{"formula": "Sn-doped Ru(101̄1) (one substitutional dopant, site 2.3 Å below the surface)", "xc": "rev-vdW-DF2", "remark": "this method missed its lab check on pure metals", "substitutional energy of Sn at the Ru site (reference states: crystalline α-Sn and Ru) [eV]": 1.02, "energy of the impurity at this site relative to the same kind of site 4.4 Å deep (negative means more stable here) [eV]": 0.24}
{"formula": "amorphous Ga-Zn oxide (Ga:Zn = 1:2)", "case": "O atom (of a hydroxyl; neighbours Ga at 1.92 Å (which has 4 O), Zn at 2.01 Å (4 O), Zn at 2.28 Å (5 O); H at 1.025 Å; 1.02 Å from the defect) at interstitial H (charge +1; as a hydroxyl; nearest metals Ga at 2.2 Å, Ga at 2.4 Å, Zn at 2.5 Å, Zn at 2.7 Å and Zn at 2.9 Å)", "xc": "r²SCAN", "remark": "such values missed their lab check; a learned potential made the glass", "C_Q(¹⁷O) [MHz]": 4.47, "electric field gradient asymmetry parameter": 0.60}
{"formula": "HF-modified (3.6 nm⁻²) reconstructed a-Al₂O₃ surface with OH", "case": "recoil ejection of AlF from the surface, 24.94 eV recoil along the outward surface normal applied to AlF as a unit, bridging ligands included, 5 Al-O and 1 F-Al surface bonds, Al 3.63 Å beneath the topmost atom, 1.11 nm² supercell, T = 0 K, single MD trajectory", "xc": "r²SCAN molecular dynamics", "remark": "a learned potential made the glass", "rise in potential energy 52.89 fs into the simulation [eV]": 13.60, "rise in potential energy 68.97 fs into the simulation [eV]": 15.52, "rise in potential energy 90.73 fs into the simulation [eV]": 16.77, "rise in potential energy 127.37 fs into the simulation [eV]": 16.35}
{"formula": "ferroelectric lithium tantalate", "sg": "R3c", "case": "phosphorus substituting for tantalum (P_Ta)", "xc": "DD-RSH-CAM", "nearest-neighbour distance dNN of P (neighbour: O), charge -2 [angstrom]": 1.61, "P displacement from the ideal lattice site, charge state -2 [angstrom]": 0.53}